Calculated properties

the gas-phase ion-pair formation e⁻ + BuPO3H2 → CH3CHCH2CH2P(O)(OH)2⁺ (rearranged) + H⁻ + e⁻, parent molecule: butylphosphonic acid; PBE0-D3(BJ)//ωB97X-D3(BJ) (remark: not checked against measurements); thermochemical threshold at 0 K 9.02 eV
gas-phase dissociative ionization e⁻ + nBuSH → CH3CH2CH2CHSH⁺ + H + 2 e⁻, parent molecule: 1-butanethiol; CCSD(T)//ωB97X-D3(BJ) (remark: not checked against measurements); thermochemical threshold at 0 K 10.70 eV
gas-phase dissociative electron attachment e⁻ + WOCl4(OMe2) → WOCl3(OMe2) + Cl⁻; ωB97M-V//ωB97X-D3(BJ) (remark: not checked against measurements); thermochemical threshold at 0 K -1.13 eV
the gas-phase ion-pair formation e⁻ + SiMe(OMe) → Si(OMe)⁺ + CH3⁻ + e⁻; B2GP-PLYP-D3(BJ)//ωB97X-D3(BJ) (remark: not checked against measurements); thermochemical threshold at 0 K 9.26 eV